{"compound": "YInO3", "space_group": "Pnma", "system": "(001) surface, 8.2 Å film", "method": "HISS", "ionization potential (IP) [eV]": 7.34}
{"compound": "L12 Pt3Al", "system": "Mn-on-Pt substitution, sublattice concentration 1/24", "method": "PBEsol", "electronic density of states near the Fermi level (within about 0.4 eV) [states/eV per atom]": 0.529, "spin polarization ratio near the Fermi energy [%]": 10.57, "net spin magnetisation per cell [μB]": 4.036, "maximum site-projected spin moment [μB]": 3.520}
{"compound": "zirconium titanium nitride (ZrTi2N4)", "space_group": "Cmcm", "system": "Sb-on-Ti substitution, 25% Sb-doped", "method": "r2SCAN", "lattice parameter a [Å]": 3.012, "cell length b [Å]": 9.917, "lattice parameter c [Å]": 10.06, "average distance from the dopant site to its 6 nearest neighbors [Å]": 2.112, "relative change in mean atomic volume [%]": 3.471}
{"compound": "iron rhodium sulfide (FeRh2S4)", "space_group": "I41/amd", "system": "neutral interstitial C atom, 28-atom host supercell", "method": "r2SCAN+SOC", "electronic density of states near the Fermi level (within about 0.4 eV) [states/eV per atom]": 0.548}
{"compound": "intermetallic CaMg4Ir", "space_group": "Pmma", "method": "PBEsol", "electronic density of states near the Fermi level (within about 0.4 eV) [states/eV per atom]": 0.501}
{"compound": "In2Ga4P3Sb3", "space_group": "P3m1", "system": "neutral P vacancy (next to 1 Ga and 3 In), 48-atom host supercell", "method": "MS-B86bl", "remark": "doubtful", "net spin magnetisation per cell [μB]": 0.333, "maximum site-projected spin moment [μB]": 0.032}
{"compound": "Cs2Ga2P2O", "space_group": "C2/m", "method": "PBEsol", "enthalpy of formation [eV per atom]": -0.87}
{"compound": "intermetallic Ru2Co(11-20) surface", "space_group": "P-6m2", "system": "t_film = 7.9 Å", "method": "PBEsol", "specific surface energy [J/m2]": 3.45}
{"compound": "cadmium cyanamide", "space_group": "R-3m", "system": "Fe-on-Cd substitution, sublattice concentration 1/13", "method": "LDA", "remark": "doubtful: it includes the strain energy of another functional's geometry", "substitution energy E_sub [eV]": 1.26}
{"compound": "calcium gold germanide (Ca4Au2Ge)", "space_group": "R-3m", "method": "HSE06", "electronic density of states near the Fermi level (within about 0.2 eV) [states/eV per atom]": 0.254}
{"compound": "La2ScTe2S2", "space_group": "I4/mmm", "system": "(100) surface, 7.2 Å film", "method": "HSE06", "electronic density of states near the Fermi level (within about 0.2 eV) [states/eV per atom]": 0.281}
{"compound": "InGa4P4As(010) surface", "space_group": "Cm", "system": "t_film = 5.9 Å", "method": "HISS+SOC", "theoretical VBM–CBM gap [eV]": 1.28}
{"compound": "cesium vanadium chloride (CsVCl6)", "space_group": "C2/m", "system": "(010) slab, t_film = 10.3 Å", "method": "PET-OMAD-S (machine-learned potential)", "specific surface energy [J/m2]": 0.04}
{"compound": "intermetallic Pd2Au2Al", "space_group": "I4/mmm", "system": "In-on-Al substitution, sublattice concentration 1/5", "method": "PBEsol", "electronic density of states near the Fermi level (within about 0.4 eV) [states/eV per atom]": 0.312}
{"compound": "Nb3AsP2", "space_group": "Fdd2", "system": "(100) surface, 5.9 Å film", "method": "r2SCAN", "remark": "doubtful", "work function [eV]": 3.79}
{"compound": "Cu2GeTe3", "space_group": "Cm", "system": "Sn substituting for Ge, 1 in 5", "method": "PBEsol", "substitution energy E_sub [eV]": -0.20}